Computed values

Within r2SCAN+rVV10 with HSE06 band edges, W in an interstitial position in 2H-molybdenum disulfide (remark: further charges may be stable) is found to have a number of unpaired spins in charge state +3 of 3 and a number of unpaired spins in charge state -2 of 0.00.
A Li substitutional on Zn in ordered Mg<sub>0.5</sub>Zn<sub>0.5</sub>Te (space group P-4m2) was studied in r2SCAN+rVV10 with HSE06 band edges (remark: further charges may be stable), where its number of unpaired spins in charge state 0 equals 1 and its number of unpaired spins in charge state -1 equals 0.00.
A vacant O site in CaGe(BO<sub>3</sub>)<sub>2</sub> (space group R-3) was studied in r2SCAN with HSE06 band edges, where its number of unpaired spins in charge state +2 equals 0.00, its number of unpaired spins in charge state 0 equals 0.00, its number of unpaired spins in charge state -1 equals 1 and its number of unpaired spins in charge state -2 equals 0.00.
Within r2SCAN with HSE06 band edges, a N substitutional on O in NaLi<sub>3</sub>SiO<sub>4</sub> (space group I4<sub>1</sub>/a) (frac. coords [0.05, 0.42, 0.7], Wyckoff symbol 16f) is found to have a number of unpaired spins in charge state +1 of 2, a number of unpaired spins in charge state 0 of 1 and a number of unpaired spins in charge state -1 of 0.00.